Crystal & Symmetry & Case & Theory & Result \\
\hline
Ag3Cu2Al5 & Cm & - & PBEsol+D3(BJ) & density of states within about 0.4 eV of the Fermi level 0.272 states/eV per atom \\
VMnCoSi & F-43m, cubic & titanium-for-vanadium substitution (Ti_V), 1-in-8 replacement & BEEF-vdW & density of states within about 0.4 eV of the Fermi level 0.756 states/eV per atom; spin polarisation near the Fermi level 52.88 %; net spin moment of the cell 6.741 μB; largest spin moment on one atom 0.794 μB \\
Nb3S4 & P6_3/m, hexagonal & - & rSCAN & density of states within about 0.4 eV of the Fermi level 0.420 states/eV per atom \\
MoSi2-type Ti2Pd & I4/mmm & Re substituting for Pd, 1 in 9 & HSE06 & density of states within about 0.4 eV of the Fermi level 0.508 states/eV per atom \\
Ba2CoAgN & P4/mmm, tetragonal & zinc-for-cobalt substitution (Zn_Co), 1-in-6 replacement & WC & density of states within about 0.4 eV of the Fermi level 0.543 states/eV per atom \\
CuGaSn2O6 & R3, rhombohedral & lead-for-gallium substitution (Pb_Ga), 1-in-4 replacement & LDA & density of states within about 0.4 eV of the Fermi level 0.629 states/eV per atom \\
IrNiSi & P4/nmm, tetragonal & neutral iridium vacancy (V_Ir), simulation box of 24 atoms & BLYP & density of states within about 0.4 eV of the Fermi level 0.685 states/eV per atom \\
Pd5AgZn4 & P4/mmm, tetragonal & neutral zinc antisite on the palladium site (Zn_Pd) (13-fold site), simulation box of 40 atoms & PBEsol & density of states within about 0.4 eV of the Fermi level 0.264 states/eV per atom \\
B11 TiAg & P4/nmm & - & r2SCAN+SOC & density of states within about 0.4 eV of the Fermi level 0.518 states/eV per atom \\
Ca2MgZn3 & P6_3/mmc, hexagonal & cadmium-for-magnesium substitution (Cd_Mg), 1-in-6 replacement & SG4 & density of states within about 0.4 eV of the Fermi level 0.534 states/eV per atom \\
Ni2Au2In & C2/c, monoclinic & - & r2SCAN & density of states within about 0.4 eV of the Fermi level 0.618 states/eV per atom \\
MnGaGe & P4/nmm & Pb substituting for Ge, 1 in 8 & N12 & density of states within about 0.4 eV of the Fermi level 0.588 states/eV per atom; spin polarisation near the Fermi level -39.63 %; net spin moment of the cell 12.94 μB; largest spin moment on one atom 1.801 μB \\
AuCu2Zn & Pmmm & Ag substituting for Cu, 1 in 16 & HSE06 & density of states within about 0.4 eV of the Fermi level 0.232 states/eV per atom \\
FeAuZn & P4/nmm & Ni substituting for Fe, 1 in 8 & r2SCAN & density of states within about 0.4 eV of the Fermi level 0.472 states/eV per atom; spin polarisation near the Fermi level -41.63 %; net spin moment of the cell 18.72 μB; largest spin moment on one atom 2.843 μB \\
HfNbNiGe2 & C2/m, monoclinic & platinum-for-nickel substitution (Pt_Ni), 1-in-6 replacement & HSE06 & density of states within about 0.4 eV of the Fermi level 0.357 states/eV per atom \\
Ni5GaBi & P4/mmm, tetragonal & neutral nickel antisite on the gallium site (Ni_Ga), simulation box of 28 atoms & r2SCAN & density of states within about 0.4 eV of the Fermi level 0.782 states/eV per atom; spin polarisation near the Fermi level -33.08 %; largest spin moment on one atom 0.868 μB \\